Q: What does transition-state theory on ωB97M-V//r²SCAN+rVV10 give for the reaction C3H9Si* + H2O → C3H10OSi + H* at a full inhibitor layer of (dimethylamino)trimethylsilane (bound by SiMe3(NMe2) + H* → SiC3H9* + C2H7N; 2.8 per nm²) on amorphous SiO2 surface bearing 4.1 OH groups per nm² (1.45 nm² supercell, gas pressure 10 Pa) (remark: r2SCAN+rVV10 missed its lab check on layers' densities and losses; one patch of a glass that a learned potential made; the loss may only thin the layer; the slab has a lower form)?
A: The log10(net TOF / s⁻¹) at 150 °C, without competing reactions is -14.4, the log10(net TOF / s⁻¹) at 250 °C, without competing reactions is -11.5, the log10(net TOF / s⁻¹) at 350 °C, without competing reactions is -9.6 and the log10(net TOF / s⁻¹) at 450 °C, without competing reactions is -8.1.